monoclinic La₄Mg₃Ni₂ (#10); r2SCAN; elastic constant (C46): -2.2 GPa
triclinic CeCl₃·7H₂O (#2); r2SCAN+rVV10; formation energy: -1.4 eV per atom [experiment: formation enthalpy = -1.314 eV/atom (298 K)]
tetragonal TiCoNi₂ (#123); r2SCAN; plasma frequency: 3.21 eV; rms Fermi velocity: 3.23 ×10⁵ m/s; resistivity times mean free path: 21.3 ×10⁻¹⁶ Ω m²; lowest plasma frequency: 3.03 eV; highest plasma frequency: 3.53 eV; resistivity times mean free path along best axis: 16.5 ×10⁻¹⁶ Ω m²
Y6Au2Zn (Immm); r2SCAN; permittivity at 633 nm (ε1): -5.9; permittivity at 633 nm (ε2): 17